First-principles data

PBE+D4 run on ZnTe [P63mc], (10-10) surface, 12.4 Å film finished: ionization potential (IP) = 4.28 eV [measured: ZnTe (phase not stated): ionisation energy = 5.76 eV (photothreshold)]
AM05 run on ordered Cd0.4Zn0.6S (11-20) [R3m, no. 160], thickness t = 3.9 Å finished: ionization potential (IP) = 6.19 eV